DFT results

| Crystal | Space group | Method | RI (long-wavelength limit) | ion-clamped dielectric constant | n(589 nm) | Long-wavelength refractive-index anisotropy | 589 nm birefringence | Abbe's number |
|---|---|---|---|---|---|---|---|---|
| Cs₂LiScBr₆ | No. 166 | r²SCAN+rVV10 shifted to the HSE06 gap | 1.84 | 3.37 | 1.88 | 0.005 | 0.006 | 26 |
| KBa₂Nb₃O₁₀ | No. 123 | r²SCAN shifted to the HSE06 gap | 2.05 | 4.22 | 2.11 | 0.022 | 0.011 | 24 |